Calculated properties

Formula & System & Theory & Remark & Minimum pseudocubic lattice parameter [Å] & b$_{pc}$ (a$_{pc}$ ≤ b$_{pc}$ ≤ c$_{pc}$) [Å] & Largest of the three pseudocubic cell lengths [Å] \\
\hline
monoclinic (P21/c) Hf0.5Zr0.5O2 with La on 3.12% of the cation sites and F on 1.56% of the anion sites & stress-free, one quasi-random Zr16Hf15LaO63F cell & LDA & not checked against measurements & 5.092 & 5.178 & 5.241 \\
non-polar orthorhombic (Pbcn) Hf0.5Zr0.5O2 with S on 3.12% of the anion sites & stress-free, one quasi-random Hf16Zr16O62S2 cell & r2SCAN+rVV10 & not checked against measurements & 4.997 & 5.225 & 5.698 \\
monoclinic (P21/c) Hf0.5Zr0.5O2 with Ge on 6.25% of the cation sites & clamped to the polar phase's (001) plane at +2% biaxial strain, in its own lowest orientation, one quasi-random Hf15Zr15Ge2O64 cell & PBEsol & not checked against measurements & 5.097 & 5.115 & 5.372 \\
Mn-doped antipolar orthorhombic Pbca HfO$_2$ with 9.38% Mn on the cation sites and 4.69% charge-compensating O vacancies on the O sites & stress-free, one quasi-random Hf29Mn3O61 cell & PBEsol & not checked against measurements & 5.010 & 5.071 & 5.167 \\
t-phase Hf$_{0.5}$Zr$_{0.5}$O$_2$ (P42/nmc) with 3.12% Sr (cation-site basis) and 1.56% compensating O vacancies (O-site basis) & stress-free, one quasi-random Zr16Hf15SrO63 cell & r2SCAN+rVV10 & not checked against measurements; the tetragonal cell is distorted, and is tetragonal only on average & 5.090 & 5.100 & 5.193 \\
non-polar orthorhombic (Pbcn) HfO2 with La on 6.25% of the cation sites and compensating vacancies on 1.56% of the O sites, with the dopants filling adjacent cation planes in turn, normal to the polar phase's c axis & stress-free, Hf30La2O63 cell & r2SCAN+rVV10 & not checked against measurements & 4.963 & 5.213 & 5.666 \\
t-phase (P42/nmc) ZrO$_2$ with Ce dopants on 6.25% of cation sites filling adjacent cation planes in turn, planes normal to b in the polar phase & stress-free, Zr30Ce2O64 cell & r2SCAN & - & 5.115 & 5.115 & 5.245 \\
C-doped tetragonal ZrO$_2$ (P42/nmc) with 3.12% of the cation sites substituted & stress-free, one quasi-random Zr31CO64 cell & r2SCAN+rVV10 & not checked against measurements & 5.085 & 5.085 & 5.192 \\
HfO$_2$ with the monoclinic P21/c structure, Sc acceptors on 6.25% of the cation sublattice, O-site vacancies (1.56%) providing charge compensation & clamped to the polar phase's (111) plane at -1% biaxial strain, in its own lowest orientation, one quasi-random Hf30Sc2O63 cell & LDA & not checked against measurements; the monoclinic phase is strongly distorted & 4.996 & 5.106 & 5.293 \\
t-phase HfO$_2$ (P42/nmc) with 3.12% Ca (cation-site basis) and 1.56% compensating O vacancies (O-site basis) & clamped to the polar phase's (111) plane at +1% biaxial strain, in its own lowest orientation, one quasi-random Hf31CaO63 cell & r2SCAN+rVV10 & not checked against measurements; the tetragonal cell is distorted, and is tetragonal only on average & 5.059 & 5.092 & 5.173 \\
t-phase HfO$_2$ (P42/nmc) with 3.12% Cd (cation-site basis) and 1.56% compensating O vacancies (O-site basis) & stress-free, one quasi-random Hf31CdO63 cell & r2SCAN+rVV10 & not checked against measurements & 5.060 & 5.060 & 5.172 \\
Si-doped tetragonal Hf$_{0.5}$Zr$_{0.5}$O$_2$ (P42/nmc) with 6.25% of the cation sites substituted & clamped to the polar phase's (111) plane at +1% biaxial strain, in its own lowest orientation, one quasi-random Hf15Zr15Si2O64 cell & r2SCAN+rVV10 & not checked against measurements; the tetragonal cell is distorted, and is tetragonal only on average & 5.032 & 5.112 & 5.204 \\
polar orthorhombic (Pca21) ZrO2 with Sc on 6.25% of the cation sites and compensating vacancies on 1.56% of the O sites & clamped to the polar phase's (111) plane at -1% biaxial strain, in its own lowest orientation, one quasi-random Zr30Sc2O63 cell & r2SCAN+rVV10 & not checked against measurements & 5.047 & 5.077 & 5.235 \\
monoclinic (P21/c) ZrO2 with V on 12.5% of the cation sites and compensating vacancies on 3.12% of the cation sites & stress-free, one quasi-random Zr27V4O64 cell & r2SCAN+rVV10 & not checked against measurements & 5.098 & 5.145 & 5.355 \\
t-phase ZrO$_2$ (P42/nmc) with 3.12% Ba (cation-site basis) and 1.56% compensating O vacancies (O-site basis) & clamped to the polar phase's (111) plane at 0% biaxial strain, in its own lowest orientation, one quasi-random Zr31BaO63 cell & LDA & not checked against measurements & 5.062 & 5.064 & 5.141 \\
Mn-doped antipolar orthorhombic Pbca ZrO$_2$ with 6.25% Mn on the cation sites and 3.12% charge-compensating O vacancies on the O sites & stress-free, one quasi-random Zr30Mn2O62 cell & PBEsol & not checked against measurements & 5.014 & 5.093 & 5.240 \\